Se4SnZr (No. 12) (-1% uniaxial strain parallel to [001]) was studied in DFT-LDA, where its volume equals 24 Å³/atom.